Computed values

| Compound | Space group | System | Theory | Remark | Nearest-neighbour In–F distance, charge state 0 [Å] | In displacement from the ideal lattice site, charge state 0 [Å] | Nearest-neighbour In–F distance, charge state -1 [Å] | In displacement from the ideal lattice site, charge state -1 [Å] | Nearest-neighbour In–F distance, charge state -2 [Å] | In displacement from the ideal lattice site, charge state -2 [Å] |
|---|---|---|---|---|---|---|---|---|---|---|
| alpha-AlF₃ | #167 | In dopant on an Al site | HSE06 hybrid DFT | this charge state isn't settled | 2.01 | 0.01 | 2.16 | 0.22 | 2.19 | 0.67 |